First-principles data

Task: estimate the DFT-r2SCAN result for neutral V_N in Gd2NCl3 (Pbcn, no. 60) (24-atom supercell, referenced to the pure elements) (remark: doubtful: it includes the strain energy of another functional's geometry).
Answer: ΔE_f 5.14 eV

Task: estimate the DFT-r2SCAN result for the (010) surface of Tl2Cu2HfS4 (C2/m) (7.4 Å film).
Answer: γ_surf 0.45 J m-2